Calculated properties

| Crystal | System | Theory | Remark | Electron collisional ionisation rate coefficient in a Maxwellian plasma with kT_e = 2 eV [m³/s] | Electron collisional ionisation rate coefficient in a Maxwellian plasma with kT_e = 3 eV [m³/s] | Electron collisional ionisation rate coefficient in a Maxwellian plasma with kT_e = 5 eV [m³/s] | Electron collisional ionisation rate coefficient in a Maxwellian plasma with kT_e = 10 eV [m³/s] |
|---|---|---|---|---|---|---|---|
| gaseous SnMe3(NHMe) | name: trimethyl(methylamido)tin | binary-encounter-Bethe (BEB) theory on Hartree-Fock orbitals with an ωB97M-V threshold | not checked against measurements | 5.8e-16 | 4.1e-15 | 2.5e-14 | 1.3e-13 |
| gaseous SiMe(SH) | name: methyl(sulfanyl)silicon | binary-encounter-Bethe (BEB) theory on Hartree-Fock orbitals with an ωB97M-V threshold | not checked against measurements | 5.6e-16 | 3.7e-15 | 2e-14 | 8.8e-14 |
| gaseous Ga(OiPr)2 | name: diisopropoxogallium | binary-encounter-Bethe (BEB) theory on Hartree-Fock orbitals with an ωB97M-V threshold | not checked against measurements | 4.1e-16 | 3.2e-15 | 2.3e-14 | 1.3e-13 |
| gaseous TeCl(SMe) | name: chloro(methanethiolato)tellurium | binary-encounter-Bethe (BEB) theory on Hartree-Fock orbitals with an ωB97M-V threshold | not checked against measurements | 6.8e-16 | 4.6e-15 | 2.6e-14 | 1.2e-13 |